Calculated properties

tetragonal (P42/nmc) phase of Hf0.5Zr0.5O2 doped with Gd on 6.25% of cation sites, with 1.56% of the O sites vacant for charge compensation, in-plane lattice fixed to the polar phase's (111) plane at -1% biaxial strain, most stable orientation of this phase, one Hf15Zr15Gd2O63 special quasirandom structure / LDA (remark: the same calculation in r2SCAN+rVV10 missed its lab check) / ΔE vs. polar Pca21 film: -5.5 meV per formula unit
monoclinic (P21/c) ZrO2 with Ti on 6.25% of the cation sites, clamped to the polar phase's (111) plane at +3% biaxial strain, in its own lowest orientation, one quasi-random Zr30Ti2O64 cell / HSE06 on r²SCAN+rVV10 geometries (remark: not checked against measurements; the polar phase is strongly distorted) / ΔE vs. polar Pca21 film: -33.3 meV per formula unit
ZrO2 + 3.12 at.% Sr (cation basis), orthorhombic Pbca, antipolar, with 1.56% of O sites empty to balance the dopant charge, in-plane lattice fixed to the polar phase's (111) plane at -1% biaxial strain, most stable orientation of this phase, one Zr31SrO63 special quasirandom structure / r²SCAN+rVV10 (remark: not checked against measurements) / ΔE vs. polar Pca21 film: -17.3 meV per formula unit
polar orthorhombic (Pca21) Hf0.5Zr0.5O2 with Ca on 3.12% of the cation sites and compensating vacancies on 1.56% of the O sites, clamped to the polar phase's (001) plane at -1% biaxial strain, in its own lowest orientation, one quasi-random Zr16Hf15CaO63 cell / GGA-PBEsol (remark: not checked against measurements) / ΔE vs. polar Pca21 film: 0.0 meV per formula unit
tetragonal-phase Hf0.5Zr0.5O2 with space group P42/nmc, in-plane lattice fixed to the polar phase's (001) plane at 0% biaxial strain, most stable orientation of this phase, one Hf16Zr16O64 special quasirandom structure / LDA (remark: the same calculation in r2SCAN+rVV10 missed its lab check) / ΔE vs. polar Pca21 film: 49.5 meV per formula unit
antipolar orthorhombic (Pbca) Hf0.5Zr0.5O2 with Ce on 6.25% of the cation sites, clamped to the polar phase's (111) plane at +3% biaxial strain, in its own lowest orientation, one quasi-random Hf15Zr15Ce2O64 cell / HSE06 on r²SCAN+rVV10 geometries (remark: not checked against measurements) / ΔE vs. polar Pca21 film: 8.3 meV per formula unit
HfO2 + 3.12 at.% Ba (cation basis), orthorhombic Pbca, antipolar, with 1.56% of O sites empty to balance the dopant charge, in-plane lattice fixed to the polar phase's (111) plane at -1% biaxial strain, most stable orientation of this phase, one Hf31BaO63 special quasirandom structure / GGA-PBEsol (remark: not checked against measurements) / ΔE vs. polar Pca21 film: -21.9 meV per formula unit
tetragonal (P42/nmc) phase of ZrO2 doped with Ba on 3.12% of cation sites, with 1.56% of the O sites vacant for charge compensation, in-plane lattice fixed to the polar phase's (111) plane at -1% biaxial strain, most stable orientation of this phase, one Zr31BaO63 special quasirandom structure / r²SCAN+rVV10 (remark: this method missed its lab check) / ΔE vs. polar Pca21 film: 18.1 meV per formula unit